(101) tetragonal Sc₄ZrNi₅ surface [P4/mmm, No. 123], t_film = 12.2 Å / WC / density of states N(E) averaged over approximately EF ± 0.2 eV 0.797 states/eV per atom
(11-20) rhombohedral YScPd₄Sn₂ surface [R-3m, No. 166], t_film = 9.3 Å / DFT-PBEsol / density of states N(E) averaged over approximately EF ± 0.2 eV 0.588 states/eV per atom
(010) monoclinic CoCu₂Al₄ surface [Cm, No. 8], t_film = 6.9 Å / DFT-PBEsol / density of states N(E) averaged over approximately EF ± 0.2 eV 0.570 states/eV per atom
(11-20) trigonal RhCu₂Al₃ surface [P-3m1, No. 164], t_film = 8.4 Å / DFT-HSE06 (remark: doubtful) / density of states N(E) averaged over approximately EF ± 0.2 eV 0.295 states/eV per atom
rhombohedral RhPt₂Zn [R-3m, No. 166] / DFT-r2SCAN / density of states N(E) averaged over approximately EF ± 0.2 eV 0.692 states/eV per atom / average Fermi velocity 4.661 10⁵ m/s / spin polarisation near the Fermi level -13.00 % / largest local magnetic moment (spin contribution) 1.026 μ_B
(10-11) rhombohedral Co₂AuSn₄ surface [R-3m, No. 166], t_film = 10.7 Å / SCAN+rVV10 / density of states N(E) averaged over approximately EF ± 0.2 eV 0.704 states/eV per atom
monoclinic La₂Rh₂Zn [C2/c, No. 15] / BEEF-vdW / density of states N(E) averaged over approximately EF ± 0.2 eV 0.607 states/eV per atom
WCr, film, in (001) orientation,, approx. thickness 12 Å, V instead of the outermost W / DFT-r2SCAN (remark: doubtful) / density of states N(E) averaged over approximately EF ± 0.2 eV 0.571 states/eV per atom / spin polarisation near the Fermi level 58.47 % / largest local magnetic moment (spin contribution) 2.343 μ_B
Ta2Nb5 [R-3m] / DFT-r2SCAN / density of states N(E) averaged over approximately EF ± 0.2 eV 1.354 states/eV per atom
(110) cubic MgScRhPt surface [F-43m, No. 216], t_film = 8.9 Å / DFT (LDA) (remark: doubtful) / density of states N(E) averaged over approximately EF ± 0.2 eV 0.384 states/eV per atom
(110) orthorhombic Pd₄Au₃ surface [Immm, No. 71], t_film = 11.4 Å / DFT-r2SCAN / density of states N(E) averaged over approximately EF ± 0.2 eV 1.222 states/eV per atom
(11-20) hexagonal Nb₄SnC₂P surface [P-6m2, No. 187], t_film = 6.5 Å / DFT-HSE06 / density of states N(E) averaged over approximately EF ± 0.2 eV 0.417 states/eV per atom
MgIrZn, film, in (110) orientation,, approx. thickness 9 Å, In instead of the outermost Mg / DFT-PBEsol / density of states N(E) averaged over approximately EF ± 0.2 eV 0.578 states/eV per atom
V2NAs [P63/mmc], (11-20) surface, 7.6 Å film / DFT-PBEsol / density of states N(E) averaged over approximately EF ± 0.2 eV 0.799 states/eV per atom
cubic Sc₆In₂O [Fm-3m, No. 225] / DFT (LDA) / density of states N(E) averaged over approximately EF ± 0.2 eV 1.076 states/eV per atom
(001) tetragonal Ca₈Y surface [I4/mmm, No. 139], t_film = 5.4 Å / DFT-r2SCAN (remark: doubtful) / density of states N(E) averaged over approximately EF ± 0.2 eV 1.366 states/eV per atom
(11-20) rhombohedral MgLaPd₄In₂ surface [R-3m, No. 166], t_film = 4.5 Å / DFT-HSE06 / density of states N(E) averaged over approximately EF ± 0.2 eV 0.390 states/eV per atom
(100) monoclinic Ni₄Au₂Sn₇ surface [C2/m, No. 12], t_film = 6.6 Å / r2SCAN+rVV10 / density of states N(E) averaged over approximately EF ± 0.2 eV 0.619 states/eV per atom
orthorhombic V₂Pt₃Pd [Cmmm, No. 65] / BEEF-vdW / density of states N(E) averaged over approximately EF ± 0.2 eV 1.167 states/eV per atom
CrB-type YGe / HSE12s+SOC / density of states N(E) averaged over approximately EF ± 0.2 eV 0.405 states/eV per atom / average Fermi velocity 5.755 10⁵ m/s
(010) orthorhombic NbPd₂ surface [Immm, No. 71], t_film = 5.9 Å / BLYP / density of states N(E) averaged over approximately EF ± 0.2 eV 1.341 states/eV per atom
(10-10) hexagonal UHg₂ surface [P6/mmm, No. 191], t_film = 17.6 Å / PBEsol+SOC / density of states N(E) averaged over approximately EF ± 0.2 eV 1.812 states/eV per atom / largest local magnetic moment (spin contribution) 2.797 μ_B / maximum absolute local orbital moment 2.089 μ_B
La₃RuIn, film, in (10-10) orientation,, ~13 Å thick, indexed on the ordered crystal's axes / BLYP / density of states N(E) averaged over approximately EF ± 0.2 eV 0.843 states/eV per atom
cubic Rb₂TaCl₆ [Fm-3m, No. 225] / DFT-PBEsol / density of states N(E) averaged over approximately EF ± 0.2 eV 0.984 states/eV per atom / polycrystalline shear modulus in the Voigt-Reuss-Hill approximation 7.59 GPa / Hill-averaged Young's modulus 19.27 GPa / elastic modulus C11 21.34 GPa / elastic modulus C12 10.30 GPa / elastic modulus C44 9.39 GPa